ZrMoN2 (P-6m2), -1% biaxial strain in the (0001) plane by DFT (LDA) -> electronic density of states near the Fermi level (within about 0.2 eV) 0.454 states/eV per atom, mean Fermi speed 2.638 10⁵ m/s
Au2 Cu1 (P$\bar{3}$m1) by DFT (PBE) -> electronic density of states near the Fermi level (within about 0.2 eV) 0.292 states/eV per atom, mean Fermi speed 11.31 10⁵ m/s
rock salt ZrN (Fm$\bar{3}$m), [001] axis strained uniaxially by +0.75% by AM05 -> electronic density of states near the Fermi level (within about 0.2 eV) 0.330 states/eV per atom, mean Fermi speed 10.24 10⁵ m/s, E(ε) − E(0) 1.081 meV/atom, uniaxial normal stress (compression negative) 3.892 GPa
Te (Pm$\bar{3}$m), +1.5% equibiaxial strain in (110) by MS2 -> electronic density of states near the Fermi level (within about 0.2 eV) 0.559 states/eV per atom, E(ε) − E(0) 2.298 meV/atom, half-trace of the in-plane stress tensor (compression negative) 0.597 GPa
WPtPd (Imm2), -3.6% biaxial strain in the (001) plane by DFT (PBE) -> electronic density of states near the Fermi level (within about 0.2 eV) 0.528 states/eV per atom, mean Fermi speed 5.271 10⁵ m/s
Au1 Ni1 Sn8 (C222), +1% equibiaxial strain in (001) by DFT (PBE) -> electronic density of states near the Fermi level (within about 0.2 eV) 0.456 states/eV per atom, half-trace of the in-plane stress tensor (compression negative) 0.912 GPa
Al2 Co1 Pt1 (Fm$\bar{3}$m) by DFT (r2SCAN) -> electronic density of states near the Fermi level (within about 0.2 eV) 0.197 states/eV per atom, mean Fermi speed 9.784 10⁵ m/s, electron spin polarization in an energy window around E$_F$ 37.42 %, highest spin magnetic moment among all atomic sites 1.303 Bohr magnetons
As1 Co1 P1 Pt1 (Pmm2), at the lattice parameters of CoNiPAs by DFT (PBEsol) -> electronic density of states near the Fermi level (within about 0.2 eV) 0.488 states/eV per atom
ordered Zr$_{0.5}$Ti$_{0.5}$WSi$_2$ (Pmm2) by DFT (PBEsol) -> electronic density of states near the Fermi level (within about 0.2 eV) 0.412 states/eV per atom
Sb1 Te4 Y1 (P$\bar{6}$m2), external pressure of 4.5 GPa by DFT (r2SCAN) -> electronic density of states near the Fermi level (within about 0.2 eV) 0.569 states/eV per atom
C3 Ta2 V1 (Immm) by DFT (PBEsol) -> electronic density of states near the Fermi level (within about 0.2 eV) 0.428 states/eV per atom
Al3 Ni2 Pt1 (Fmm2) by DFT (PBEsol) -> electronic density of states near the Fermi level (within about 0.2 eV) 0.396 states/eV per atom
ordered PtGe$_{0.5}$Si$_{0.5}$ (Pmc2$_1$), -1% equibiaxial strain in (001) by DFT (PBEsol) -> electronic density of states near the Fermi level (within about 0.2 eV) 0.235 states/eV per atom, E(ε) − E(0) 2.704 meV/atom, half-trace of the in-plane stress tensor (compression negative) -2.551 GPa
Al1 As2 B1 (C2/m) by rev-vdW-DF2 -> electronic density of states near the Fermi level (within about 0.2 eV) 0.103 states/eV per atom
WMoSb2 (P-6m2) by DFT (PBE) -> electronic density of states near the Fermi level (within about 0.2 eV) 0.515 states/eV per atom, mean Fermi speed 4.983 10⁵ m/s
Eu1 Hf1 P2 (R$\bar{3}$m), external pressure of 1.5 GPa by DFT (r2SCAN) (remark: doubtful) -> electronic density of states near the Fermi level (within about 0.2 eV) 0.587 states/eV per atom, electron spin polarization in an energy window around E$_F$ 73.99 %
NiAs-type MoN (P63/mmc) by DFT (PBE) -> electronic density of states near the Fermi level (within about 0.2 eV) 0.851 states/eV per atom
Fe3 Ni2 Pt1 (P3m1), at the lattice parameters of CoNi$_2$Fe$_3$ by DFT (PBE) (remark: doubtful: the cells may differ in a second way, such as a distortion that only some of them made, so their differences needn't come from the stated change) -> electronic density of states near the Fermi level (within about 0.2 eV) 0.979 states/eV per atom, electron spin polarization in an energy window around E$_F$ -34.95 %, highest spin magnetic moment among all atomic sites 2.655 Bohr magnetons
ordered Mg$_{0.5}$Cd$_{0.5}$CuO$_2$ (R3m) by vdW-DF-C09 -> electronic density of states near the Fermi level (within about 0.2 eV) 0.713 states/eV per atom, highest spin magnetic moment among all atomic sites 0.001 Bohr magnetons
Hf1 La1 O6 Sr2 (Fm$\bar{3}$m) by DFT (PBE) -> electronic density of states near the Fermi level (within about 0.2 eV) 0.612 states/eV per atom
ordered Hf$_{0.2}$Zr$_{0.4}$Ti$_{0.4}$N (R$\bar{3}$m) by DFT (PBE) -> electronic density of states near the Fermi level (within about 0.2 eV) 0.374 states/eV per atom
Al4 Pd1 Zn1 (I422), (100) plane strained biaxially by +2.4%, remaining dimensions unchanged by AM05 -> electronic density of states near the Fermi level (within about 0.2 eV) 0.378 states/eV per atom
CoCuIn3 (P3m1), +2% biaxial strain in the (11-20) plane by DFT (PBE) -> electronic density of states near the Fermi level (within about 0.2 eV) 0.422 states/eV per atom, E(ε) − E(0) 6.171 meV/atom, half-trace of the in-plane stress tensor (compression negative) 2.661 GPa
Br3 Cl3 K2 Ru1 (R3m), +1% equibiaxial strain in (0001) by revPBE -> electronic density of states near the Fermi level (within about 0.2 eV) 0.656 states/eV per atom, electron spin polarization in an energy window around E$_F$ -99.99 %, highest spin magnetic moment among all atomic sites 1.443 Bohr magnetons